formula  symmetry  system  theory  remark  result  experimental value
SrNi2Ge2  I4/mmm  at 6 GPa  GGA-PBEsol  -  D(E) averaged from about 0.2 eV below to about 0.2 eV above E_F 0.654 states/eV per atom  -
NbTaAl6  Cmmm  -  GGA-PBEsol  -  D(E) averaged from about 0.2 eV below to about 0.2 eV above E_F 0.150 states/eV per atom; G_H 110.4 GPa; VRH-averaged elastic modulus E 261.1 GPa; ν_VRH 0.182; longitudinal wave speed c_L in a polycrystal 7.004 km/s; v_t (polycrystal) 4.367 km/s  -
SnCdSbCl  Amm2  -  GGA-PBEsol  -  D(E) averaged from about 0.2 eV below to about 0.2 eV above E_F 0.299 states/eV per atom; average Fermi velocity 7.420 10⁵ m/s  -
Ru2ClBr5  Amm2  ε_[100] = -1%, uniaxial  GGA-PBE  -  D(E) averaged from about 0.2 eV below to about 0.2 eV above E_F 0.712 states/eV per atom  -
VNi5Co4  P4/mmm  -  revPBE  -  D(E) averaged from about 0.2 eV below to about 0.2 eV above E_F 1.328 states/eV per atom; degree of spin polarisation around E_F -71.18 %; maximum site-projected spin moment 1.747 Bohr magnetons  -
Sn2Ti2Ca  P4/nmm  -  GGA-PBE  doubtful  D(E) averaged from about 0.2 eV below to about 0.2 eV above E_F 1.531 states/eV per atom; degree of spin polarisation around E_F 33.61 %  -
Mn2InB2  Cmmm  +5.4% shear strain between [001] and [100]  GGA-PBEsol  -  D(E) averaged from about 0.2 eV below to about 0.2 eV above E_F 0.713 states/eV per atom; strain energy per atom 11.85 meV atom⁻¹; shearing stress 6.918 GPa  -
VTaTiSi6  P2  -3% biaxial strain in (001), no Poisson relaxation  r²SCAN  -  D(E) averaged from about 0.2 eV below to about 0.2 eV above E_F 0.248 states/eV per atom; strain energy per atom 40.69 meV atom⁻¹; half-trace of the in-plane stress tensor (compression negative) -16.98 GPa  -
Cr2VTiC2  P4mm  -  GGA-PBE  -  D(E) averaged from about 0.2 eV below to about 0.2 eV above E_F 0.445 states/eV per atom  -
L12 Fe3Pt  -  -  GGA-PBEsol  -  D(E) averaged from about 0.2 eV below to about 0.2 eV above E_F 1.096 states/eV per atom; average Fermi velocity 3.157 10⁵ m/s; degree of spin polarisation around E_F -63.61 %; maximum site-projected spin moment 2.785 Bohr magnetons  ordered moment = 2.7 μB (ordered fcc, for Fe)
PdFeB2  Pmc2_1  -  r²SCAN  doubtful  D(E) averaged from about 0.2 eV below to about 0.2 eV above E_F 0.216 states/eV per atom  -
TaSnS4  P3m1  -  r²SCAN+D3(BJ)  -  D(E) averaged from about 0.2 eV below to about 0.2 eV above E_F 0.322 states/eV per atom  -
AgSc2GeN4  P-6m2  +0.75% shear deformation between [0001] and [11-20]  GGA-PBE  doubtful  D(E) averaged from about 0.2 eV below to about 0.2 eV above E_F 0.218 states/eV per atom  -
Ni4SiGe  P-6m2  -  r²SCAN  -  D(E) averaged from about 0.2 eV below to about 0.2 eV above E_F 0.549 states/eV per atom  -
MoTi2N3  Immm  P = 12 GPa  SCAN  -  D(E) averaged from about 0.2 eV below to about 0.2 eV above E_F 0.399 states/eV per atom  -
Sn4AgAu3  P2/m  -  GGA-PBE  -  D(E) averaged from about 0.2 eV below to about 0.2 eV above E_F 0.367 states/eV per atom  -